r2SCAN+rVV10 run on C₉H₁₀O₄ in P2₁ finished: me*[010] = 3.4 m0, electron effective mass at 10° from the normal to the bc plane = 15 m0, electron effective mass along a direction 10° from [001] = 21 m0